| Formula | Symmetry | Functional | Result |
|---|---|---|---|
| CdZnSn2Sb4 | I-4 | HSE06 with spin-orbit coupling | ΔE_g (smallest vertical gap minus band gap, HSE06 with SOC) 0.00 eV; decrease in the HSE06 bandgap on including SOC 0.25 eV; HSE06 band gap without SOC 0.32 eV |
| Rb3 Se1 Ta1 Te3 | #160 | HSE06 with spin-orbit coupling | ΔE_g (smallest vertical gap minus band gap, HSE06 with SOC) 0.00 eV; decrease in the HSE06 bandgap on including SOC 0.12 eV |
| Ca4Bi2O | I4/mmm | HSE06 with spin-orbit coupling | ΔE_g (smallest vertical gap minus band gap, HSE06 with SOC) 0.34 eV; decrease in the HSE06 bandgap on including SOC 0.57 eV |
| As3 Sb1 Sn2 Zn2 | #5 | HSE06 with spin-orbit coupling | ΔE_g (smallest vertical gap minus band gap, HSE06 with SOC) 0.00 eV; decrease in the HSE06 bandgap on including SOC 0.12 eV |
| As4 Cd2 Si1 Sn1 | #82 | HSE06 with spin-orbit coupling | ΔE_g (smallest vertical gap minus band gap, HSE06 with SOC) 0.00 eV; decrease in the HSE06 bandgap on including SOC 0.08 eV |
| Na2SnAs2S6 | P-3 | HSE06 with spin-orbit coupling | ΔE_g (smallest vertical gap minus band gap, HSE06 with SOC) 0.59 eV; decrease in the HSE06 bandgap on including SOC 0.00 eV |
| Cu2HgSiS4 | Pmn21 | HSE06 with spin-orbit coupling | ΔE_g (smallest vertical gap minus band gap, HSE06 with SOC) 0.00 eV; decrease in the HSE06 bandgap on including SOC 0.00 eV |
| RbAgHfTe3 | P21/m | HSE06 with spin-orbit coupling | ΔE_g (smallest vertical gap minus band gap, HSE06 with SOC) 0.04 eV; decrease in the HSE06 bandgap on including SOC 0.16 eV |
| SrPd3O4 | Pm-3n | HSE06 with spin-orbit coupling | ΔE_g (smallest vertical gap minus band gap, HSE06 with SOC) 0.00 eV; decrease in the HSE06 bandgap on including SOC 0.08 eV |
| chalcopyrite MgSnAs2 | - | HSE06 with spin-orbit coupling | ΔE_g (smallest vertical gap minus band gap, HSE06 with SOC) 0.00 eV; decrease in the HSE06 bandgap on including SOC 0.09 eV |
| lead tin telluride (Pb4SnTe5) | #166 | HSE06 with spin-orbit coupling | ΔE_g (smallest vertical gap minus band gap, HSE06 with SOC) 0.00 eV; decrease in the HSE06 bandgap on including SOC 0.80 eV |